Calculated properties

## N impurity at the coincidence-matched Rh(111)/Ta(110) (bcc) heterointerface, lowest-energy site, 1 solute atom per 0.75 nm², 6:5 coincidence of surface unit cells, 19.5° in-plane rotation, Ta strained by -0.4% and -2.4%
r²SCAN results
remark: an idealized interface, with no sites tried inside the Ta
nearest Ta neighbor distance of the N solute: 2.00 Å
net Bader charge of the N solute: -1.72 e
nitrogen solute atomic volume from Voronoi analysis: 10.4 Å3